crystal	method	remark	log10 of the backward rate constant in s⁻¹ (300 °C, per site at unit coverages)
reaction Mo(CH2CHCH2)Cp(CO)* → MoCp(CO)* + CH2CHCH2* on Mo(110)	harmonic transition-state theory on r2SCAN+rVV10//rev-vdW-DF2	the same calculation in rev-vdW-DF2 missed its lab check on barriers; close to its periodic image, so may depend on the cell's size	4.2